First-principles data

According to binary-encounter-Bethe (BEB) theory on Hartree-Fock orbitals with an ωB97M-V threshold, gaseous BH(PH3) (name: hydrido(phosphine)boron) (remark: not checked against measurements) has a total electron-impact ionization cross section Q_ion(50 eV) of 7.42 Å², a total electron-impact ionization cross section Q_ion(70 eV) of 7.44 Å², a total electron-impact ionization cross section Q_ion(100 eV) of 6.89 Å², a total electron-impact ionization cross section Q_ion(200 eV) of 5.10 Å², a total electron-impact ionization cross section Q_ion(500 eV) of 2.83 Å² and a total electron-impact ionization cross section Q_ion(1000 eV) of 1.68 Å².
According to binary-encounter-Bethe (BEB) theory on Hartree-Fock orbitals with an ωB97M-V threshold, gaseous W(CO)(NH3) (name: ammine(carbonyl)tungsten) (remark: not checked against measurements; Hartree-Fock's electronic state may differ from DFT's) has a total electron-impact ionization cross section Q_ion(50 eV) of 12.2 Å², a total electron-impact ionization cross section Q_ion(70 eV) of 12.4 Å², a total electron-impact ionization cross section Q_ion(100 eV) of 11.8 Å², a total electron-impact ionization cross section Q_ion(200 eV) of 9.30 Å², a total electron-impact ionization cross section Q_ion(500 eV) of 5.47 Å² and a total electron-impact ionization cross section Q_ion(1000 eV) of 3.33 Å².